Computed values

Formula & Space group & Case & Theory & Remark & Result \\
\hline
MnNbI6 & P312 & element: Nb & r²SCAN+U+V (U and V by linear response) & - & largest moment of an atom by r2SCAN+U+V 4.68 μB \\
KCaYSe3 & P21/m & - & r²SCAN+rVV10 & - & mass that the first step gives off as Se 39.0 % \\
rubidium nickel chromium chloride Rb$_{2}$NiCrCl$_{6}$ & No. 139 & - & r²SCAN+U+rVV10 & - & net magnetic moment 0.00 μB per atom \\
KLi$_{2}$Rh intermetallic & No. 225 & - & r²SCANh & - & formation energy 0.35 eV per atom \\
LaMn2Ni3 & Amm2 & - & r²SCAN & - & net magnetic moment 1.37 μB per atom \\
CaCu2O2 & I41/amd & - & r²SCAN+rVV10 & - & net magnetic moment 0.00 μB per atom \\
rubidium iron fluoride RbFe$_{2}$F$_{6}$ & No. 74 & - & r²SCAN & the magnetic order is undecided & largest atomic moment 3.77 μB; magnetisation 0.38 T; size of the spin polarisation at Fermi level 5 % \\
Be$_{2}$B$_{2}$O$_{5}$ & No. 44 & - & HSE06 & - & theoretical least direct gap 7.70 eV \\